Calculated properties

We ran r2SCAN+D3(BJ) on a Sb atom occupying a Se lattice site in W$_3$VS$_7$Se (P3m1, #156) (1 out of 4) and found that its energy of substitution is 2.40 eV.

When a C atom occupying a N lattice site in Zr$_4$N (Pm$\bar{3}$m, #221) (1 out of 8) is calculated with GGA-PBEsol, the energy of substitution is 2.54 eV.

We ran GGA-PBEsol on a Ge atom occupying a Ga lattice site in AgGa$_2$AsSe$_2$ (I$\bar{4}$m2, #119) (1 out of 10) and found that its energy of substitution is 1.29 eV.

We ran HSE on a Cl atom occupying a Br lattice site in H$_6$AlO$_4$Br (C2/c, #15) (1 out of 4) and found that its energy of substitution is -0.29 eV.